compound  symmetry  method  remark  maximum magnetic moment on an individual atom [Bohr magnetons]  μ_0M_s [T]  energy of the lowest non-ferromagnetic order relative to the ferromagnetic state [meV per magnetic atom]
Cu2CoSbO5  P-1  r2SCAN+U+rVV10  the magnetic order is undecided  2.59  0.21  -17